DFT results

tetragonal GeO8PbZr2 in I-42m, tetragonal / r²SCAN / magnetization M: 0.00 μ_B/atom
hexagonal Lu2Ni12P7 in P-6, hexagonal / r²SCAN / magnetization M: 0.00 μ_B/atom
monoclinic Bi2Rh3S2 in C2/m, monoclinic / r²SCAN / magnetization M: 0.00 μ_B/atom
monoclinic BaLa2Te4 in P2/m, monoclinic / r²SCAN+rVV10 / magnetization M: 0.00 μ_B/atom
triclinic AlGe2RbTe6 in P1, triclinic / r²SCAN+rVV10 / magnetization M: 0.00 μ_B/atom
cubic Os2SiTi in Fm-3m, cubic / r²SCAN / magnetization M: 0.00 μ_B/atom
monoclinic O2Sb2Se3Sr2 in C2/m, monoclinic / r²SCAN+rVV10 / magnetization M: 0.00 μ_B/atom
BaGe5 in P6/mmm / r²SCAN / magnetization M: 0.00 μ_B/atom
Tb2CdTl3 in P3m1 / PBEsol (remark: 4f moments left out) / magnetization M: 0.00 μ_B/atom
hexagonal Cd2Y in P6/mmm, hexagonal / r²SCAN (remark: the magnetic order is undecided) / magnetization M: 0.07 μ_B/atom
trigonal Au2Mg3Pt4Y3 in P-3m1, trigonal / r²SCAN / magnetization M: 0.00 μ_B/atom
triclinic Br2Cl6I3Sb in P-1, triclinic / r²SCAN+rVV10 / magnetization M: 0.00 μ_B/atom
hexagonal Al3Mn2Th in P6/mmm, hexagonal / r²SCAN / magnetization M: 1.12 μ_B/atom
L21 AlNi2Zr / r²SCAN / magnetization M: 0.00 μ_B/atom
monoclinic BaCuSbSe3 in P21/m, monoclinic / HSE06 / magnetization M: 0.00 μ_B/atom
rhombohedral CoI12Sc7 in R-3, rhombohedral / r²SCAN / magnetization M: 0.00 μ_B/atom
orthorhombic K4SeTe3Zr in Pnma, orthorhombic / r²SCAN / magnetization M: 0.00 μ_B/atom
orthorhombic Li2O3Ti in Immm, orthorhombic / r²SCAN / magnetization M: 0.00 μ_B/atom
orthorhombic FLa2NSe in Cmme, orthorhombic / r²SCAN / magnetization M: 0.00 μ_B/atom
tetragonal FNTi in I41md, tetragonal / r²SCAN+D4 / magnetization M: 0.00 μ_B/atom
YAgS2 in P-3m1 / r²SCAN+rVV10 / magnetization M: 0.00 μ_B/atom
tetragonal H6V2Zr in I4/mmm, tetragonal / r²SCAN / magnetization M: 0.00 μ_B/atom
rhombohedral Ca2GaSi3 in R3m, rhombohedral / r²SCAN / magnetization M: 0.00 μ_B/atom
orthorhombic AuCs4Sb in Cmcm, orthorhombic / r²SCAN / magnetization M: 0.00 μ_B/atom